Calculated properties

Within LDA, ZrTiMo2Ge2 (space group Pmn2_1) (remark: doubtful: it includes the strain energy of another functional's geometry) is found to have an energy of mixing from ZrMoGe and TiMoGe in the Pnma structure of 13.22 meV/atom.